Task: estimate the r²SCAN+rVV10 result for Cd1 Hg1 Se1 Te1 (space group No. 160).
Answer: shear modulus 13 GPa and Young's modulus 37 GPa

Task: estimate the DFT-r2SCAN result for In7 Ni1 O32 V8 (space group No. 12).
Answer: shear modulus 42 GPa and Young's modulus 110 GPa

Task: estimate the DFT-r2SCAN result for Ge4 Ir1 Ni3 (space group No. 6).
Answer: shear modulus 75 GPa and Young's modulus 194 GPa

Q: What does r²SCAN+rVV10 give for Y3CuSn2 (space group Pnma)?
A: The shear modulus is 44 GPa and the Young's modulus is 108 GPa.

Q: What does DFT-r2SCAN give for Al7 O48 Ru1 W12 (space group No. 1)?
A: The shear modulus is 40 GPa and the Young's modulus is 92 GPa.

Task: estimate the DFT-r2SCAN result for NiZnGa (space group P42/mmc).
Answer: shear modulus 57 GPa and Young's modulus 148 GPa

Task: estimate the r²SCAN+U result for Na1 O7 V3 (space group No. 62).
Answer: shear modulus 27 GPa and Young's modulus 68 GPa

Q: What does DFT-r2SCAN give for Sr3Bi2Se6 (space group R-3m)?
A: The shear modulus is 19 GPa and the Young's modulus is 47 GPa.